First-principles data

| crystal | symmetry | case | theory | result |
|---|---|---|---|---|
| Hf2TiC2O | I4/mmm | cell parameters taken from Hf2TiN2O | PBEsol | mean NN distance 2.151 angstrom; average distance from the C site to its 6 nearest neighbors 2.219 angstrom |
| Hf6AlSiC4 | P-6m2 | on the lattice of Ti6AlSiC4 | PBE | mean NN distance 2.245 angstrom; avg. 1NN shell distance (Hf site) 2.181 angstrom |